Calculations on the (001) surface of ZrS in P4/nmm with the study of adsorption in BEEF-vdW (on RPBE's structures) yield a σ_BEEF-vdW(ΔE_ads(O)) of 0.51 eV.